Calculated properties

reduced-density amorphous InGaZnO₄ (ρ = 5.53 g cm⁻³), O atom (bonded to 2 Ga and 1 Zn at 1.82 to 1.97 Å), defect-free, quenched sample 1 by r2SCAN meta-GGA (remark: such values missed their lab check; a learned potential made the glass) => oxygen-17 quadrupolar coupling C_Q 5.53 MHz, quadrupolar asymmetry parameter η_Q 0.55